DFT results

Q: What does r²SCAN+rVV10 give for copper adatom on a free-standing trigonal-prismatic (2H) MoS<sub>2</sub> monolayer?
A: The equilibrium charge state at midgap is 1 e.

Q: What does HSE06 hybrid DFT give for Bi substitutional at the Se site of freestanding single-layer 2H-WSe<sub>2</sub>?
A: The equilibrium charge state at midgap is -1 e, the upper limit of the stable charge-state range is 0.00 e and the smallest stable q (signed) is -1 e.